Calculated properties

tetragonal Sc₃InN₄ (110) surface [P4/mmm, No. 123], 11.3 Å slab
functional: PBEsol
avg. NN distance r_NN: 2.199 angstrom
film thickness measured between the outermost atomic centers: 9.179 angstrom
closest atom–atom distance: 2.147 angstrom

cubic Cs₂GeCl₆ (111) surface [Fm3̄m, No. 225], 17.7 Å slab
functional: PBEsol
avg. NN distance r_NN: 2.593 angstrom
film thickness measured between the outermost atomic centers: 14.56 angstrom
closest atom–atom distance: 2.303 angstrom

tetragonal YFe₂Si₂ (100) surface [I4/mmm, No. 139], 7.8 Å slab
functional: PBEsol
remark: doubtful
avg. NN distance r_NN: 2.377 angstrom
film thickness measured between the outermost atomic centers: 6.011 angstrom
closest atom–atom distance: 2.210 angstrom

monoclinic PtPdSe₄ (010) surface [P2₁/c, No. 14], 11.8 Å slab
functional: PBEsol
avg. NN distance r_NN: 2.388 angstrom
film thickness measured between the outermost atomic centers: 10.69 angstrom
closest atom–atom distance: 2.367 angstrom

HfWO4 [P-1], (100) surface, 15.0 Å film
functional: PBE
avg. NN distance r_NN: 2.029 angstrom
film thickness measured between the outermost atomic centers: 14.31 angstrom
closest atom–atom distance: 1.863 angstrom

tetragonal CeAgSb₂ (100) surface [P4/nmm, No. 129], 8.7 Å slab
functional: PBEsol
avg. NN distance r_NN: 2.924 angstrom
film thickness measured between the outermost atomic centers: 6.822 angstrom
closest atom–atom distance: 2.706 angstrom

Co, (0001) film, about 12 Å thick, with Pd for the outermost Co
functional: PBEsol
avg. NN distance r_NN: 2.428 angstrom
distance between the outermost atomic planes: 10.39 angstrom
nearest-neighbor distance between a substituted site and the rest of the film: 2.639 angstrom

Pd (110) surface, 16.4 Å slab
functional: PBEsol
avg. NN distance r_NN: 2.703 angstrom
film thickness measured between the outermost atomic centers: 14.90 angstrom
closest atom–atom distance: 2.668 angstrom

tetragonal MnFeSe₂ [P4̄m2, No. 115], sheet, 4L
functional: rev-vdW-DF2
avg. NN distance r_NN: 2.363 angstrom
distance between the outermost atomic planes: 20.34 angstrom
average interlayer spacing: 5.743 angstrom

W (111) surface, 3.6 Å slab
functional: PBEsol
avg. NN distance r_NN: 2.487 angstrom
film thickness measured between the outermost atomic centers: 2.317 angstrom
closest atom–atom distance: 2.317 angstrom

orthorhombic IrMoO₅ (010) surface [Amm2, No. 38], 3.9 Å slab
functional: PBE
avg. NN distance r_NN: 1.868 angstrom
film thickness measured between the outermost atomic centers: 3.327 angstrom
closest atom–atom distance: 1.795 angstrom

ThCr2Si2-type BaPd₂As₂ (100) surface, 6.8 Å slab
functional: PBE
avg. NN distance r_NN: 2.688 angstrom
film thickness measured between the outermost atomic centers: 4.670 angstrom
closest atom–atom distance: 2.480 angstrom